{"compound": "Ti4Co7Ge3Si3", "space_group": "R3m, No. 160", "system": "at a pressure of 2 GPa", "method": "r2SCAN", "lattice constant a [Å]": 10.59, "lattice constant c [Å]": 6.497, "density [g/cm³]": 7.161, "mean distance to the nearest neighbour [Å]": 2.373, "shortest distance from Co to its first shell of neighbours [Å]": 2.275, "longest distance from Co to its first shell of neighbours [Å]": 2.688}
{"compound": "Cd2Zn3Se4Te", "space_group": "Imm2, No. 44", "system": "(001) in-plane biaxial strain of +3%", "method": "PBE", "lattice constant a [Å]": 4.356, "lattice constant b [Å]": 4.376, "lattice constant c [Å]": 29.07, "density [g/cm³]": 5.181, "mean distance to the nearest neighbour [Å]": 2.596, "shortest distance from Cd to its first shell of neighbours [Å]": 2.684}